DFT results

optB88-vdW//rev-vdW-DF2 run on the reaction CH3C(C)C(CH2)(CH3)O* → CH3C(C)C(CH)(CH3)O* + H* on Ru(0001) (remark: the same calculation in rev-vdW-DF2 missed its lab check) finished: activation barrier from the adsorbed reactant = 0.64 eV
optB88-vdW//rev-vdW-DF2 run on decomposition of adsorbed CNH2 to adsorbed NH2 and adsorbed atomic carbon on the Mo(321) surface (remark: the same calculation in rev-vdW-DF2 missed its lab check) finished: activation barrier from the adsorbed reactant = 0.82 eV
rev-vdW-DF2 run on reaction iPr-amd* → CH3CH(CH2)NC(CH3)NCH(CH3)CH3* + H* on Al/Co-terminated CoAl(110), iPr-amd: N,N'-diisopropylacetamidinate (remark: this method missed its lab check; the program warned about an electronic state) finished: activation barrier from the adsorbed reactant = 0.37 eV
optB88-vdW//rev-vdW-DF2 run on Zn(C2H5)(hfac)* → Zn(C2H5)* + hfac* on the Rh(111) surface, hfac: hexafluoroacetylacetonate (remark: the same calculation in rev-vdW-DF2 missed its lab check) finished: activation barrier from the adsorbed reactant = 0.19 eV, energy of the transition state relative to the gas-phase reactant = -2.47 eV
r2SCAN+rVV10//rev-vdW-DF2 run on reaction star-C4* → CCC* + C* on Al-terminated γ-TiAl(110), star-C4: three bare carbon atoms around a fourth (remark: the same calculation in rev-vdW-DF2 missed its lab check; the slab's lower magnetic state isn't used) finished: activation barrier from the adsorbed reactant = 1.15 eV
r2SCAN+rVV10//rev-vdW-DF2 run on SiHCH2CHCH2* → SiCH2CHCH2* + H* on Ni/Si-terminated NiSi(111) (remark: the same calculation in rev-vdW-DF2 missed its lab check; the surface itself rearranges; the saddle is mainly another motion than the bond's breaking) finished: activation barrier from the adsorbed reactant = 0.73 eV
RPBE//rev-vdW-DF2 run on loss of N(CH3)3 from surface-bound AlH2(N(CH3)3), giving AlH2* + N(CH3)3*, on Al/Ni-terminated NiAl(110) finished: activation barrier from the adsorbed reactant = 0.56 eV
optB88-vdW//rev-vdW-DF2 run on decomposition of adsorbed CCHC to adsorbed CHC and adsorbed atomic carbon on the Ir(111) surface (remark: the same calculation in rev-vdW-DF2 missed its lab check) finished: activation barrier from the adsorbed reactant = 1.19 eV
optB88-vdW//rev-vdW-DF2 run on HF* → F* + H* on Al/Rh-terminated RhAl(110) (remark: the same calculation in rev-vdW-DF2 missed its lab check) finished: activation barrier from the adsorbed reactant = 0.09 eV, energy of the transition state relative to the gas-phase reactant = -0.16 eV